Computed values

Ga6N5Sb in Pm, neutral Cu interstitial, 24-atom cell / r2SCAN meta-GGA / density of states N(E) averaged over approximately EF ± 0.4 eV: 0.080 states/eV per atom
Y₅Ge₃ in P6₃/mcm, substitutional Sc impurity at the Ge site, 16.7% Sc-doped / HISS / density of states N(E) averaged over approximately EF ± 0.4 eV: 0.559 states/eV per atom